rhombohedral IrV₂C (No. 160), uniaxial strain ∥ [11-20]: +0.5% by PET-OMat-S (machine-learned potential) (remark: without LO-TO splitting) → maximum zone-center phonon frequency (no LO-TO splitting) 725 cm⁻¹
rhombohedral ordered In₀.₂Ga₀.₈As₀.₄Sb₀.₆ (No. 160) by r2SCAN (remark: without LO-TO splitting) → maximum zone-center phonon frequency (no LO-TO splitting) 255 cm⁻¹
tetragonal MgBa₂S₂Br₂ (No. 139), (100) biaxial strain, ε = -2% by PBEsol (remark: without LO-TO splitting) → maximum zone-center phonon frequency (no LO-TO splitting) 429 cm⁻¹
tetragonal AlGa₂P₂As (No. 119), P = 3 GPa by PBEsol (remark: without LO-TO splitting) → maximum zone-center phonon frequency (no LO-TO splitting) 446 cm⁻¹